Simulation summary

Compound & Symmetry & Case & Functional & Remark & Result \\
\hline
gas-phase reaction WF6 + SiH4 → WHF5 + SiH3F & - & - & ωB97M-V//PBE0-D3(BJ) & not checked against measurements & reaction enthalpy at 298 K 42.2 kJ/mol; ΔG (298 K, 1 bar) 31 kJ/mol; ΔG (500 K, 1 bar) 24 kJ/mol; ΔG (700 K, 1 bar) 18 kJ/mol \\
methylated amorphous SiO2 (a model of SiOCH), with 2.8 Si-CH3 and 1.4 OH per nm² & - & reaction O-H* + MoF6 → O-MoF5* + HF, 1.45 nm² cell, gas at 10 Pa & transition-state theory on ωB97M-V//r2SCAN+rVV10 & r2SCAN+rVV10 missed its lab check on sticking probabilities; one patch of a glass that a learned potential made; the slab may have a lower form & log10 of the net rate per site in s⁻¹ at 150 °C, ignoring competing reactions -5.7; log10 of the net rate per site in s⁻¹ at 250 °C, ignoring competing reactions -4.7; log10 of the net rate per site in s⁻¹ at 350 °C, ignoring competing reactions -4.0; log10 of the net rate per site in s⁻¹ at 450 °C, ignoring competing reactions -3.5 \\
a free-standing (011) film of 8 cation layers cut from polar orthorhombic (Pca21) Hf0.5Zr0.5O2 & - & polar axis c, Hf and Zr in alternate planes, at -1.5% biaxial strain, with 1 × (OH⁻ added on the positive face and H⁺ added on the negative face) per 36 Å² cell & r2SCAN+rVV10 & not checked against measurements & mean bond distance from O to its 2 nearest-neighbor cations at the surface the polarization points toward 1.98 Å; average Bader charge of 2-fold coordinated O on the positive polar surface -1.25 e; mean bond distance from O to its 3 nearest-neighbor cations at the surface the polarization points toward 2.09 Å; average Bader charge of 3-fold coordinated O on the positive polar surface -1.29 e; average cation–OH bond length for 1-fold coordinated OH on the positive polar surface 1.95 Å; mean Bader charge of OH ligands bound to 1 cation on the face at the positive end of the polarization -0.65 e \\
wz-Al₀.₆₇Sc₀.₃₃N with a cation-site La concentration of 8.33% & - & film orientation (0001), -1% biaxial strain, Al₂₈Sc₁₆La₄N₄₈ simulation cell, one quasi-random structure & r2SCAN+rVV10 & - & mean BEC of Al perpendicular to c 2.67 e; Z*33(Al), mean, with axis 3 along c 2.73 e; mean BEC of Sc perpendicular to c 3.07 e; Z*33(Sc), mean, with axis 3 along c 3.30 e; mean BEC of La perpendicular to c 3.85 e; Z*33(La), mean, with axis 3 along c 3.80 e \\
bare Cu(111) & - & reaction HfCl4 → HfCl3* + Cl* at a full inhibitor layer of hexafluoroacetylacetone (enol) (bound by Hhfac → C5HO2F6* + ½ H2; 2.7 per nm²), 1.48 nm² cell, gas at 10 Pa & transition-state theory on optB88-vdW//r2SCAN+rVV10 & not checked against measurements; from a constrained structure, not a true saddle; the inhibitors move aside, over an unknown barrier; the top may be a constrained point on the way into the layer; with estimated vibrations & log k (base 10, k in s⁻¹) for the surface reaction from the adsorbed state at 250 °C 3.8 \\
*AlH₂ → *AlH + *H over Pt(111) & - & - & optB88-vdW//rev-vdW-DF2 & the same calculation in rev-vdW-DF2 missed its lab check; a bond is so stretched that an adsorbate may be little more than its pieces & activation barrier relative to the adsorbed reactant 0.03 eV \\
an isolated pair of neutral Cs and Au atoms & - & lowest electronic state found, head-on collision, by centre-of-mass energy & scalar-relativistic LDA & not checked against measurements & minimum internuclear distance at a collision energy of 1000 eV 0.778 Å; minimum internuclear distance at a collision energy of 3000 eV 0.573 Å \\
W cluster with 6 atoms on Mo(110) & - & lowest-energy structure found, unreacted with the surface & RPBE & the same calculation in r2SCAN+rVV10 missed its lab check & cluster binding energy per atom vs. separated adatoms on the surface (positive = bound) 0.60 eV; E_detach (one atom to an isolated adatom) 1.19 eV; formation energy per atom relative to the bulk metal 0.96 eV; average energy per atom needed to remove all atoms of the cluster from the surface to vacuum as free atoms 6.69 eV; splitting energy into 4-atom + 2-atom adsorbed clusters 1.18 eV; splitting energy into 3-atom + 3-atom adsorbed clusters 1.64 eV \\
pair of neutral Li and Zn atoms in vacuum & - & lowest electronic state found, head-on collision, vs. center-of-mass energy & scalar-relativistic r2SCAN & not checked against measurements & minimum internuclear distance at a collision energy of 1000 eV 0.266 Å; minimum internuclear distance at a collision energy of 3000 eV 0.1576 Å \\
the reaction SiH3N(C(CH3)(NCH3))(CH3)* → SiH2N(C(CH3)(NCH3))(CH3)* + H* on Ni-terminated δ-Ni2Si(100) (axes b < a < c) & - & - & r2SCAN+rVV10//rev-vdW-DF2 & the same calculation in rev-vdW-DF2 missed its lab check; it probably has a faster way to split & activation barrier relative to the adsorbed reactant 0.01 eV; ETS relative to the gas-phase reactant -3.21 eV \\
[Hf(C₃H₂O₄)(OH)₂(H₂O)₃] in water & - & distorted pentagonal bipyramidal, singlet, ligand bound by 2 carboxyl O; ligand, in any protonation state: malonate & ωB97M-V/SMD//B3LYP-D4 with no outer waters & - & minimum WBI of the Hf–O bonds to the ligand's carboxyl donor atoms 0.49; maximum Hf–O(carboxyl) Wiberg bond index (WBI) 0.52; lowest Wiberg index between hafnium and a hydroxo ligand 0.76; max Wiberg BO for Hf–hydroxo bonds 0.86; WBI_min(Hf–OH2) 0.31; WBI_max(Hf–OH₂) 0.33 \\
m-HfO₂ & - & (Si_Hf + Hᵢ) complex, lowest-energy configuration for each charge state & DFT-HSE06 & not checked against measurements & ΔV_rel (q = -1, EF = EV) 8.6 Å3; relaxation volume ΔV_rel of the -1 charge state, Fermi energy at the conduction band edge 8.5 Å3; biaxial strain coefficient of the formation energy ((001) plane, tensile strain positive) in charge state -1, Fermi energy at the valence-band maximum -113 meV/%; strain coefficient of the formation energy for uniaxial stress along [100], tension positive, charge state q = -1, EF = VBM -105 meV/% \\
wz-Al₀.₇₅Sc₀.₂₅N with a cation-site Y concentration of 8.33% & - & film orientation (0001), -3% biaxial strain, Al₃₂Sc₁₂Y₄N₄₈ simulation cell, one quasi-random structure & DFT-r2SCAN & the same calculation in r2SCAN+rVV10 missed its lab check & ε∞ perpendicular to c 5.01; high-frequency relative permittivity ε∞ along c 5.16 \\
wurtzite AlN & P63mc & interstitial H, charge 0, spin 1/2, about C3v symmetry, nucleus: Al with 4 N at 1.89 to 1.90 Å, 2.45 Å from the atom with the most spin, mean of 3 alike & DFT-HSE06 & this charge is never the stable one; the isotropic part lacks core polarization & principal ²⁷Al hyperfine coupling of smallest magnitude 3.42 MHz; aluminum-27 A-tensor principal value ranked second by magnitude 3.51 MHz; principal ²⁷Al hyperfine coupling of largest magnitude 6.54 MHz \\
zincblende GaAs & - & point defect Wᵢ, q = 0 & DFT-r2SCAN & such values missed their lab check, which had only other elements; one k-point can split like atoms by about 0.3 eV & initial-state chemical shift of the Ga 2p binding energy with respect to the defect-free host, averaged over 4 atoms located 2.6 Å from the center of the defect -0.30 eV; initial-state chemical shift of the Ga 2p binding energy with respect to the defect-free host, averaged over 5 atoms located 4.7 Å from the center of the defect -0.02 eV \\
Si(001)-2x1:Cl & - & reaction Si2H6(g) + Cl* → SiH3* + SiH3Cl(g) (exchange with a surface group; the two bonds swap partners) at a surface Ge atom next to Ge, in-plane supercell area 2.36 nm² & ωB97M-V//r2SCAN+rVV10 & not checked against measurements; includes a rearrangement after desorption & energy cost of desorbing the gaseous product from the surface 0.03 eV \\
amorphous oxide of In and Ga in the atomic ratio 2:1 & - & H atom (of a hydroxyl; nearest O at 1.012 and 1.49 Å; its O has Ga at 1.94 Å (which has 5 O), In at 2.33 Å (6 O), In at 2.62 Å (4 O)) at interstitial H (charge -1; as a hydroxyl; nearest metals Ga at 2.4 Å, In at 2.5 Å, Ga at 2.6 Å, In at 2.6 Å and In at 2.7 Å) & DFT-r2SCAN & such values missed their lab check, which had only other elements; a learned potential made the glass; metals trap two of the electrons, and in HSE06 such forms are almost never as stable as charge +1 & ²H quadrupole coupling constant C_Q 0.156 MHz; quadrupolar asymmetry parameter ηQ 0.13 \\
gas-phase EI fragmentation C₂F₃Br + e⁻ → [CFBrCF]⁺ (rearrangement ion) + F + 2e⁻ & - & parent molecule: bromotrifluoroethylene & B2GP-PLYP-D3(BJ)//ωB97X-D3(BJ) & this method's mean absolute error is over its lab check's limit; a ground state's spin is unsure & 0 K thermochemical threshold energy 14.83 eV \\
F on O's site in amorphous In-Ga-Zn oxide (In:Ga:Zn = 3:1:1) & - & Fermi level at the conduction band minimum, against ½F2 and ½O2 & DFT-HSE06 & a learned potential made the glass; not checked against measurements; the sites that gave a value needn't be typical; some sites trap no further electrons; some of its traps are shallow in r2SCAN, and may ionise in a larger cell & standard deviation of the formation energy over sites, charge state -1 0.65 eV \\
ZrCu4Ag & F-43m & r2SCAN structure & r2SCAN+SOC & - & average Fermi velocity 4.03 ×10⁵ m/s \\
Σ11 (77-1)/(-5-57)[1-10] asymmetric tilt grain boundary in diamond-cubic Ge & - & - & DFT-r2SCAN & not checked against measurements; a lower structure may exist; may depend on the cell's size & W_sep 1.93 J/m2 \\
reaction of gaseous TaCl₅ with 9/2 SiH₃CH₃(g) to give solid TaSi₂, 5/2 SiCl₂(g), 27/4 H₂(g) and 9/2 CH₃(g) & - & - & r2SCAN+rVV10//rev-vdW-DF2 & this method missed its lab check, putting depositions too far uphill & reaction energy without zero-point or thermal corrections 11.96 eV; Gibbs free energy of reaction at 200 °C and 1 bar partial pressure of each gas 6.01 eV; Gibbs free energy of reaction at 300 °C and 1 bar partial pressure of each gas 4.95 eV; Gibbs free energy of reaction at 400 °C and 1 bar partial pressure of each gas 3.87 eV \\
a-MgSiO₃ & - & reaction Mg-O + HF → Mg-F + H-O of one molecule with one Mg-O bond, at one 2.02 Å bond picked for a low product, with the attacked Mg bonded to 5 O, and the leaving O to 1 Si and 2 Mg at angles of 91° and 137° to the bond & r2SCAN on r2SCAN+rVV10 geometries & barely checked against measurements; a learned potential made the glass; other bonds change too; probably about 0.2 eV too low, to judge by coupled cluster on molecules; the search is unsure in glasses with a metal; a higher saddle may lie on the way & activation energy Ea from the lowest-energy pre-reaction state at the bond 1.06 eV \\
t-HfO₂:Mg (P42/nmc) with 3.12% Mg on the cation sublattice and 1.56% charge-compensating V_O on the O sublattice & - & in-plane cell vectors of the polar phase's (111) plane scaled by 0% biaxial strain, own orientation of lowest energy, one special quasi-random Hf₃₁MgO₆₃ cell & DFT-PBEsol & not checked against measurements; the tetragonal cell is distorted, and is tetragonal only on average & one third of the trace of the optical dielectric tensor 5.06 \\